Computed values

hexagonal gallium nitride, scandium–calcium defect pair (Sc_{Ga}–Ca_{Ga}), charge +1, spin 1, about Cs symmetry, nucleus: Ga with 4 N at 1.93 to 1.95 Å, 4.66 Å from the atom with the most spin, mean of 2 alike
functional: HSE
remark: the sign means little, as η is near 1
nuclear quadrupole coupling constant (NQCC) of gallium-69: 5.11 MHz
quadrupolar asymmetry parameter ηQ: 0.97

β-Ga2O3 [C2/m], In on Ga's site next to Mg on Ga's site, charge 0, spin 1/2, on the Ga site with 6 O at a mean 2.00 Å and the Ga site with 6 O at a mean 2.00 Å, about C1 symmetry, nucleus: Ga with 6 O at 1.93 to 2.09 Å, 2.09 Å from the atom with the most spin
functional: r²SCAN on HSE06 geometries
nuclear quadrupole coupling constant (NQCC) of gallium-69: 17.2 MHz
integrated spin magnetization in the atom's Voronoi volume: -0.006 electrons